{"compound": "triclinic Rb3LiCo2F9", "space_group": "P-1", "method": "r²SCAN+U", "total magnetic moment per atom [Bohr magnetons per atom]": 0.0}